| Compound | Case | Functional | Remark | Result |
|---|---|---|---|---|
| oxygen-vacancy–fluorine complex near the interface of an amorphous Al$_{2}$O$_{3}$ film on amorphous SiO$_{2}$ | 0.5 Å into the a-Al$_{2}$O$_{3}$ from interface 2 | DFT-HSE06 | one site in one model; this method missed its lab check | isotropic 27Al hyperfine parameter at the most spin-polarized atom in charge state 0 371.7 MHz |
| indium zinc oxide (amorphous, 1 In per 2 Zn) | O atom (bonded to 2 In and 1 Zn at 1.88 to 2.13 Å), sample 4, generated by quenching, no defect introduced | HSE06 on r²SCAN geometries | such values missed their lab check; a learned potential made the glass | ¹⁷O quadrupole coupling constant (C_Q) 2.84 MHz |